Simulation summary

crystal & system & theory & remark & TS bond length of the new Zr-O bond [Å] & TS bond length of the new H-O bond [Å] & TS bond length of the new H-N bond [Å] & transition-state O-H bond length, shorter of the two bonds broken [Å] & interatomic O-H distance at the TS for the longer of two bonds that break [Å] & TS bond length of the scissile Zr-N bond [Å] \\
\hline
a-SiO2 (4.1 OH/nm²) & reaction (O)2Zr(NMe2)2* + H2O → (O)2Zr(NMe2)(OH)* + HNMe2 (co-reactant's ligand exchange; following O-H* + Zr(NMe2)4 → O-Zr(NMe2)3* + HNMe2 and then O-H* + O-Zr(NMe2)3* → (O)2Zr(NMe2)2* + HNMe2; the grafted Zr is bonded to two O and one OH of the surface), simulation cell of area 1.45 nm² & r²SCAN+rVV10 & one patch of a glass that a learned potential made & 2.38 & 2.15 & 1.63 & 0.97 & 1.03 & 2.13 \\